First-principles data

r2SCAN+U run on LaMo3(BO3)4 (R32) (remark: without LO-TO splitting) finished: highest zone-center phonon = 1323 cm⁻¹
r2SCAN+rVV10 run on KGeBr3 (P21/m) (remark: has imaginary modes; without LO-TO splitting) finished: highest zone-center phonon = 231 cm⁻¹
r2SCAN meta-GGA run on TaRu7 (P-6m2) (remark: without LO-TO splitting) finished: highest zone-center phonon = 229 cm⁻¹
r2SCAN+rVV10 run on BaLa2S4 (I-42d) (remark: without LO-TO splitting) finished: highest zone-center phonon = 282 cm⁻¹
r2SCAN+rVV10 run on NpBr3 (P63/m) (remark: without LO-TO splitting) finished: highest zone-center phonon = 166 cm⁻¹
r2SCAN meta-GGA run on K2GdF5 (Pnma) (remark: without LO-TO splitting) finished: highest zone-center phonon = 442 cm⁻¹
r2SCAN meta-GGA run on La3SbN2 (Pmmn) (remark: without LO-TO splitting) finished: highest zone-center phonon = 510 cm⁻¹
r2SCAN meta-GGA run on KNdPdO3 (C2/m) (remark: without LO-TO splitting) finished: highest zone-center phonon = 647 cm⁻¹
r2SCAN+rVV10 run on MnInAlTe4 (I-4) (remark: without LO-TO splitting) finished: highest zone-center phonon = 314 cm⁻¹
r2SCAN+U run on Ca3Mn2Si4O14 (C2/c) (remark: without LO-TO splitting) finished: highest zone-center phonon = 1056 cm⁻¹
r2SCAN+rVV10 run on LiGaBr3 (P21/m) (remark: without LO-TO splitting) finished: highest zone-center phonon = 316 cm⁻¹
r2SCAN+rVV10 run on C14H18O12S2Zn (P-1) (remark: without LO-TO splitting) finished: highest zone-center phonon = 3687 cm⁻¹
r2SCAN meta-GGA run on fergusonite GdNbO4 (remark: without LO-TO splitting) finished: highest zone-center phonon = 807 cm⁻¹
r2SCAN meta-GGA run on beta-V2N (P-31m) (remark: without LO-TO splitting) finished: highest zone-center phonon = 672 cm⁻¹
r2SCAN meta-GGA run on AgCuCdSiSe4 (I-4) (remark: without LO-TO splitting) finished: highest zone-center phonon = 400 cm⁻¹
r2SCAN meta-GGA run on Y(CO3)2 (I-42d) (remark: has imaginary modes; without LO-TO splitting) finished: highest zone-center phonon = 1414 cm⁻¹